LDA gives HfZn3 in Pm-3m, no. 221 a mean atomic volume of 14.8 Å³ per atom.